Calculated properties

Crystal  Space group  Case  Theory  Remark  Top optical phonon [cm-1]
Hg3Cd2Se5  R3m  on the lattice of Hg3Zn2Se5  DFT-r2SCAN  without LO-TO splitting  215
Ta2Cr3Mn  R-3m  -  DFT-HSE06  without LO-TO splitting  400
L12 Ni3Pt  -  under biaxial strain of +1.5% in the (001) plane, other dimensions fixed  MEAM (force field)  without LO-TO splitting  262
Br3H2  No. 43  -  rVV10  without LO-TO splitting  4286